Computed values

compound  space group  system  method  remark  result
SrY2Sn9  P4/mmm, no. 123  neutral Sn vacancy (V_Sn) (site 4 of 4), 24-atom cell, from the pure elements  BEEF-vdW  doubtful: it includes the strain energy of another functional's geometry  E_form 0.7 eV
MnIr2Ni6(010)  P-1, no. 2  8.5 Å film  r2SCAN meta-GGA  not the ground state  density of electronic states g(E) within roughly 0.2 eV on either side of the Fermi level 0.940 states/eV per atom; spin polarization near the Fermi level -47.05 %; max. atomic spin moment m_s 3.637 Bohr magnetons